Computed values

vdW-DF-C09 run on ZrRuSi in P-62m finished: density of states within about 0.4 eV of the Fermi level = 0.479 states/eV per atom
PBE run on ordered BaZr0.5Ti0.5O3 in No. 225, neutral missing Ba atom, calculated in a cell of 40 atoms (remark: doubtful: the moment doesn't fit the electron count, so bands are partly filled on this k-mesh) finished: net spin moment of the cell = 0.663 μB, largest spin moment on one atom = 0.030 μB